crystal  symmetry  case  functional  result
FeCo$_{2}$Ni  #10  -  DFT (LDA)  frequency of the lowest Γ-point optical mode (negative values denote imaginary frequencies) 140.8 cm⁻¹
Ga$_{3}$SbAs$_{2}$  #119  -  DFT (PBEsol)  frequency of the lowest Γ-point optical mode (negative values denote imaginary frequencies) 53.19 cm⁻¹
TeAsI  #12  -  PET-MAD-S 1.6+D3(BJ) (machine-learned potential)  frequency of the lowest Γ-point optical mode (negative values denote imaginary frequencies) 43.00 cm⁻¹
Ba2Cd2As2O  I4/mmm  -  MACE-MPA-0 (machine-learned potential)  frequency of the lowest Γ-point optical mode (negative values denote imaginary frequencies) 17.93 cm⁻¹
Sc$_{2}$MnCuSi$_{4}$  #38  -  SevenNet-l3i5 (machine-learned potential)  frequency of the lowest Γ-point optical mode (negative values denote imaginary frequencies) 70.53 cm⁻¹
C12H16Cl4N2O6Pt  P-1  at 8 GPa  PET-MAD-S 1.6+D3(BJ) (machine-learned potential)  frequency of the lowest Γ-point optical mode (negative values denote imaginary frequencies) 78.49 cm⁻¹
C$_{16}$H$_{22}$S$_{8}$  #2  -  rVV10  frequency of the lowest Γ-point optical mode (negative values denote imaginary frequencies) 36.78 cm⁻¹
Ti$_{2}$RuGe$_{2}$  #127  -  PET-OMat-S (machine-learned potential)  frequency of the lowest Γ-point optical mode (negative values denote imaginary frequencies) -27.33 cm⁻¹
SrCuGa  #194  -  DFT (r2SCAN)  frequency of the lowest Γ-point optical mode (negative values denote imaginary frequencies) 71.23 cm⁻¹
In$_{6}$GaAs$_{7}$  #146  -  DFT (PBEsol)  frequency of the lowest Γ-point optical mode (negative values denote imaginary frequencies) 54.84 cm⁻¹
Cs$_{3}$Au$_{2}$Cl$_{3}$IBr  #119  -  PET-MAD-S 1.6 (machine-learned potential)  frequency of the lowest Γ-point optical mode (negative values denote imaginary frequencies) -47.47 cm⁻¹
ordered V$_{6}$CrSi$_{0.5}$Ge$_{0.5}$  #202  -  PET-OMat-S (machine-learned potential)  frequency of the lowest Γ-point optical mode (negative values denote imaginary frequencies) 158.9 cm⁻¹
Y$_{6}$C$_{2}$N  #12  -  SevenNet-l3i5 (machine-learned potential)  frequency of the lowest Γ-point optical mode (negative values denote imaginary frequencies) 86.86 cm⁻¹
Li$_{3}$ErBi$_{2}$  #164  -  SevenNet-0 (machine-learned potential)  frequency of the lowest Γ-point optical mode (negative values denote imaginary frequencies) 61.80 cm⁻¹
Pt$_{5}$AgSe  #123  -  DFT (PBEsol)  frequency of the lowest Γ-point optical mode (negative values denote imaginary frequencies) 64.42 cm⁻¹
Ba$_{2}$Au$_{2}$Sn  #15  -  SevenNet-0 (machine-learned potential)  frequency of the lowest Γ-point optical mode (negative values denote imaginary frequencies) 27.23 cm⁻¹
NaPdSb  #194  -  PET-OMat-S (machine-learned potential)  frequency of the lowest Γ-point optical mode (negative values denote imaginary frequencies) -38.80 cm⁻¹
Ba$_{2}$PdSe  #166  -  DFT (LDA)  frequency of the lowest Γ-point optical mode (negative values denote imaginary frequencies) 67.14 cm⁻¹
W$_{3}$Si$_{5}$C$_{8}$  #156  -  PET-OMat-S (machine-learned potential)  frequency of the lowest Γ-point optical mode (negative values denote imaginary frequencies) 43.32 cm⁻¹
H$_{8}$NC$_{3}$Cl  #14  +1.2% [010] uniaxial strain  DFT (PBEsol)  frequency of the lowest Γ-point optical mode (negative values denote imaginary frequencies) 33.03 cm⁻¹; relative permittivity ε$_{r}$ (electronic contribution, averaged over directions) 2.564; zero-frequency electronic refractive index (directional average) 1.601
MoPt$_{4}$Ni$_{4}$  #139  -  EAM (force field)  frequency of the lowest Γ-point optical mode (negative values denote imaginary frequencies) 67.12 cm⁻¹
Lu$_{3}$Sc$_{3}$P$_{2}$As$_{3}$Sb  #8  -  PET-MAD-S 1.6 (machine-learned potential)  frequency of the lowest Γ-point optical mode (negative values denote imaginary frequencies) 72.53 cm⁻¹
CoRu$_{3}$Ni$_{3}$  #44  -  PET-OMat-S (machine-learned potential)  frequency of the lowest Γ-point optical mode (negative values denote imaginary frequencies) 83.42 cm⁻¹
B$_{2}$Al$_{5}$P$_{7}$  #160  -  PET-OMAD-S (machine-learned potential)  frequency of the lowest Γ-point optical mode (negative values denote imaginary frequencies) 58.66 cm⁻¹